Computed values

MoRu5Si4 [P4/mmm] by HSE06 => electronic density of states near the Fermi level (within about 0.2 eV) 0.212 states/eV per atom, modulus of rigidity (Hill average) 104.6 GPa, modulus of elasticity (Hill average) 281.1 GPa, second-order elastic constant C<sub>11</sub> 574.0 GPa, second-order elastic constant C<sub>12</sub> 153.2 GPa, second-order elastic constant C<sub>13</sub> 179.1 GPa